DFT results

Compound; Space group; Case; Theory; Result
CuPd6As; C2/m, No. 12; zinc atom occupying a copper lattice site, substitution level 1/4; HSE06 hybrid DFT; energy of substitution -0.85 eV
boron carbide (B13C2); -; nitrogen atom occupying a boron lattice site (next to 5 B and 1 C), substitution level 1/52; HSE12s; density of states within about 0.4 eV of the Fermi energy 0.136 states/eV per atom
Ta4Ru3Al; P4/mmm; (110) surface, 4.2 Å film; GGA-PBEsol; specific surface energy 2.38 J/m2
AgPtF6; P-31c, No. 163; -; GGA-PBEsol; compression modulus 30 GPa